Compound, Space group, Functional, K0 [GPa]
NbW2Mo5, I4/mmm, r2SCAN, 272
Bi2CoGaO6, Cm, r2SCAN+U, 88
Ni6TiZn, P4/mmm, r2SCAN, 203
Al6HfNb, P4/mmm, r2SCAN, 125
Br7Ce2Cs, Pnma, r2SCAN+U, 13
CoGaIrSc, F-43m, r2SCAN, 157
In2Se5, I4/m, r2SCAN+rVV10, 28
Al2LaMgPd4, R-3m, r2SCAN, 107
CrMgS4Y, Imma, r2SCAN, 72
H6O6Rb3Sc, R-3c, r2SCAN, 27
ordered Ba0.5Sr1.5Sn, Pmc2_1, r2SCAN, 26
BaO6SiTe, P-31c, r2SCAN, 117
Al2Ba3In4, C2/m, r2SCAN, 35
BaSc2Sb2O, P4/mmm, r2SCAN+rVV10, 60
ordered SnSe0.5S1.5, Cm, r2SCAN+rVV10, 34
LaY, R-3m, r2SCAN, 32